Computed values

## amorphous-phase InGaZnO₄, In atom (neighbours O at 2.08, 2.09, 2.13, 2.20 and 2.27 Å; nearest metal Zn at 3.11 Å; 2.35 Å from the defect) at an O vacancy (charge +2; the missing O was bonded to 3 In and 1 Zn; nearest metals In at 2.2 Å, In at 2.4 Å, Zn at 2.5 Å, In at 2.5 Å and Zn at 3.1 Å)
LAK ΔSCF on r²SCAN geometries results
remark: not checked against measurements; a learned potential made the glass; without the cell's charged background, about 0.2 eV higher per unit of positive charge
core-level In 3d binding-energy shift (relative to its element's mean in the defect-free film): 0.62 eV